Computed values

1. Na5LiC6 (010) (No. 44), 18.2 Å thick film: PBEsol electron affinity (EA) 1.5 eV
2. trirutile-type magnesium tantalate (001), 4.6 Å thick film: HSE06@PBE electron affinity (EA) 5.1 eV
3. InGaN2 (010) (No. 26), 5.8 Å thick film: PBEsol electron affinity (EA) 4.3 eV
4. Nb2O5 (niobium pentoxide) (No. 59), (010) face, 19.3 Å thick film: PBEsol electron affinity (EA) 4.7 eV [observed: Nb2O5 (phase not stated): electron affinity 4.25 eV (from conduction band minimum versus vacuum)]
5. InP (indium phosphide), (110) face, 6.3 Å thick film: PBE electron affinity (EA) 4.5 eV [observed: electron affinity 4.38 eV (single crystal, (110) face, photoelectric threshold minus gap)]
6. ilmenite cadmium metastannate (0001) (No. 148), 20.0 Å thick film: PBE+D3 electron affinity (EA) 5.1 eV
7. SrTe2 (Pa-3), (001) surface, 7.9 Å film: PBE electron affinity (EA) 3.6 eV
8. BaNa2S2 (11-20) (No. 164), 13.6 Å thick film: PBE electron affinity (EA) 1.9 eV
9. MgZn2O3 (P3m1), (11-20) surface, 6.5 Å film: HSEsol electron affinity (EA) 3.5 eV
10. CdCl2, Sb substituting for Cd in a sheet, 14.3% Sb: r2SCAN electron affinity (EA) 3.8 eV
11. TiO2(B) (C2/m), (001) surface, 12.5 Å film: PBEsol electron affinity (EA) 4.4 eV [observed: TiO2 (rutile, P42/mnm): electron affinity 4 eV]
12. InGa3Sb4 (11-20) (No. 160), 6.7 Å thick film: LDA electron affinity (EA) 4.6 eV
13. CsI (Fm-3m), (001) surface, 11.7 Å film: r2SCAN electron affinity (EA) 1.1 eV [observed: CsI (Pm-3m): electron affinity 0.1 eV]
14. HfO2 (hafnium oxide) (No. 137), (100) face, 10.7 Å thick film: r2SCAN electron affinity (EA) 1.7 eV [observed: HfO2 (phase not stated): electron affinity 2.5 eV]
15. γ-gallium selenide, 2D slab, 3L: PBE electron affinity (EA) 4.1 eV [observed: GaSe (phase not stated): electron affinity 3.35 eV]
16. CaHfO2F2 (11-20) (No. 160), 7.4 Å thick film: PBEsol electron affinity (EA) 1.2 eV